First-principles data

At the HISS level, a threefold-coordinated Si with two O and one Si neighbours and an unpaired dangling bond, near the SiO$_2$/Si(001) interface (model 2) (0.9 Å into the amorphous SiO2 from interface 1) (remark: one site in one model; one charge is only metastable; a nearby site is lower; a lower state of another sort isn't counted; the same calculation in HSE06 missed its lab check) shows a 0/-1 trap level above the silicon valence band edge of 1.68 eV.